DFT results

grain-boundary diffusion of B in the Σ9 (221)[1$\bar{1}$0] symmetric tilt boundary of bcc W
functional: r²SCAN
remark: this method missed its lab check
ΔE$_{seg}$ (reference: most stable solute site in bulk W, negative = segregation favored): -3.47 eV